According to HSE06 on r2SCAN geometries, a Zn atom (bonded to 4 O; 3.91 Å from the defect) at an O vacancy holding one H (charge -1; as H on metal; the missing O was bonded to 1 In, 1 Ga and 1 Zn; nearest metals Zn at 1.6 Å, Ga at 2.0 Å, In at 2.5 Å, Ga at 3.2 Å and Zn at 3.7 Å) in low-density a-InGaZnO₄ (ρ = 4.75 g/cm³) (remark: such values missed their lab check; a learned potential made the glass; metals trap two of the electrons, and in HSE06 such forms are almost never as stable as charge +1) has a ⁶⁷Zn quadrupole coupling C_Q (eQV_zz/h) of 21.4 MHz.